Computed values

one-shot HSE06 on r²SCAN+rVV10 orbitals and geometries gives an M-phase (P21/c) Hf0.5Zr0.5O2 (-111) film with 6 layers of metal ions and vacuum on both sides (Hf and Zr in alternate planes, with 2 H2O taken up on each face, doped with 2 N for O and 1 O vacancy per 44 Å² cell, dopants in the middle layers) (remark: not checked against measurements; sensitive to the arrangement of H; the k-mesh can miss a band edge) an IP (face with the higher vacuum level prior to doping) of 7.15 eV, a surface ionization energy, face with the lower undoped-film vacuum level of 6.85 eV, an electron affinity on the side that had the higher vacuum level in the undoped film of 2.66 eV, an electron affinity on the side that had the lower vacuum level in the undoped film of 2.36 eV and a calculated bandgap (counting any surface states) of 4.5 eV.
r²SCAN+rVV10 gives a vacuum-separated ZrO2 (112) slab containing 8 cation planes and constructed from the tetragonal structure (space group P42/nmc) (indices defined for lattice constants 3.6, 3.6, 5.2 Å, nothing adsorbed) (remark: not checked against measurements; it may have no barrier to the lower form; only metastable; the k-mesh can miss a band edge) an ionisation energy (mean of both faces) of 6.36 eV and an electron affinity E_vac − E_C (avg. of both sides) of 2.38 eV.